Computed values

Formula; Space group; System; Functional; Remark; Result
tetragonal Pd₅CdP; P4/mmm; S replacing P (SP), substituted fraction x = 1/4; SevenNet-0 (machine-learned potential); -; substitutional energy 1.25 eV
tetragonal Ni₂CuAl₃; P4/mmm; (110) surface plane, film thickness 8.2 Å; rev-vdW-DF2; -; work function 4.86 eV
Fe2Rh8PtAuGa4; I4/mmm; -; PET-OMat-S (machine-learned potential); -; formation enthalpy -0.33 eV per atom
PdNi3; R-3m; -; PET-OMat-S (machine-learned potential); -; bulk modulus 190 GPa
tetragonal SrNbIr; P4/nmm; W replacing Nb (WNb), substituted fraction x = 1/8; r2SCAN; -; mean density of states in a window of roughly ±0.4 eV centred on E_F 0.744 states/eV per atom
orthorhombic Mg₅Pt₆Al; Immm; (001) surface plane, film thickness 18.7 Å; OFR2; -; work function 4.12 eV
tetragonal Pt₄Ag₅; I4/mmm; -; r2SCAN; -; "cell length a 8.580 angstrom; cell length c 3.980 angstrom; theoretical density 14.96 g/cm^3; mean nearest-neighbour distance 2.786 angstrom; shortest interatomic distance 2.730 angstrom"
trigonal InGaSSe; P3m1; nanosheet, 2L; HSE06+D3; -; "mean nearest-neighbour distance 2.496 angstrom; separation of the outermost nuclei along the surface normal 13.30 angstrom; average interlayer distance d 8.328 angstrom"
VAu; P21/m; (100) surface, 8.2 Å film; HISS; doubtful: it includes the strain energy of another functional's geometry; surface energy 1.45 J/m2
MgAuZn2; I-4m2; -; r2SCAN; -; formation enthalpy -0.25 eV per atom
rhombohedral Sn₂AsTe; R-3m; (11-20) surface plane, film thickness 8.4 Å; v2-sregTM; -; work function 4.70 eV
tetragonal Sr₂ScO₃F; P4/nmm; (100) surface plane, film thickness 6.0 Å; HSE06; -; "mean nearest-neighbour distance 2.156 angstrom; distance between the top and bottom atomic planes of the slab 4.209 angstrom; shortest interatomic distance 1.955 angstrom"
BaSrLa2V2O8; Amm2; -; PBEsol; doubtful: the cell and its end members may not have kept one structure; mixing enthalpy with respect to Cmcm SrLaVO₄ and Cmcm BaLaVO₄ 3.593 meV per atom
thenardite-type cadmium orthosilicate; -; (001) surface plane, film thickness 14.8 Å; r²SCAN+D3(BJ)-ATM; -; E_vac − E_VBM 6.96 eV
TiIrCo6; P4/mmm; Ag substituting for Ir, 1 in 4; PBEsol; -; substitutional energy 1.53 eV
MgAg2Cu; -; (100) film, about 10 Å thick ({110} on the underlying tetragonal axes), with Pd for the outermost Ag; HSE12s+SOC; -; calculated electronic band gap 0.00 eV
trigonal tantalum digermanide; P3₂12; Li replacing Ge (LiGe), substituted fraction x = 1/18; SevenNet-l3i5 (machine-learned potential); -; substitutional energy 0.13 eV
orthorhombic Au₃Cu₅; Cmmm; Zn replacing Cu (ZnCu) (site 1 of 3), substituted fraction x = 1/20; r2SCAN; -; "cell length a 7.484 angstrom; unit cell dimension b 7.709 angstrom; cell length c 3.852 angstrom; average distance from the dopant site to its 12 nearest neighbors 2.692 angstrom; atomic volume change ΔΩ/Ω_0 0.437 %"
Fe3Co2Pt3Ni4; Pm; neutral Ni vacancy (next to 3 Co, 4 Fe, 3 Ni and 2 Pt), 24-atom cell, from the pure elements; r2SCAN; doubtful: it includes the strain energy of another functional's geometry; formation enthalpy 1.86 eV
DyRh2Si2; I4/mmm; Zr substituting for Dy, 1 in 5; HSE06; -; "mean density of states in a window of roughly ±0.4 eV centred on E_F 0.289 states/eV per atom; near-E_F spin polarization 0.89 %; net μ_spin per cell 20.29 Bohr magnetons; maximum local spin moment 5.055 Bohr magnetons"
monoclinic Ir₂Co₅; C2/m; -; r2SCAN; -; "cell length a 8.157 angstrom; unit cell dimension b 3.640 angstrom; cell length c 5.803 angstrom; theoretical density 13.22 g/cm^3; mean nearest-neighbour distance 2.560 angstrom; β angle of the conventional unit cell 98.08 degrees"
monoclinic CaLaCuTe₃; P2₁/m; -; MACE-MPA-0 (machine-learned potential); -; bulk modulus 31 GPa
orthorhombic BaO₆Cl₂; Fdd2; (010) surface plane, film thickness 6.7 Å; HSE06; -; electron affinity (EA) 1.12 eV
Au4Zn; R-3m; (10-11) surface, 10.0 Å film; TM; -; calculated electronic band gap 0.00 eV